{"compound": "reaction Ru(EtCp)(dmpd)* + H* → Ru(EtCp)* + Hdmpd* on Ru(10-11)", "system": "Hdmpd: 2,4-dimethyl-1,3-pentadiene, dmpd: 2,4-dimethylpentadienyl", "method": "rev-vdW-DF2", "remark": "this method missed its lab check; the path may rise further; only an estimate, as no saddle converged", "transition-state energy relative to the separately adsorbed reactants [eV]": 0.87}